crystal  space group  theory  remark  intrinsic carrier conc. (T = 600 K) [per cm³]  intrinsic carrier conc. (T = 900 K) [per cm³]
BaAg2SiSe4  I-42m, no. 121  r²SCAN + spin-orbit coupling  The undoped crystal's own electrons and holes change the coefficient by 10 μV/K or more up to 10¹⁸ per cm³ at 900 K, and the second set's often at heavier doping and lower temperature too. Those values hang on the gap, and on giving electrons and holes the same relaxation time. r2SCAN usually makes a gap too narrow. HSE06 gives these bands a gap of 1.21 eV  1.2e+16  2.4e+17
Cu2HgGeTeS3  Cm, no. 8  HSE06 + spin-orbit coupling  -  8e+15  2.6e+17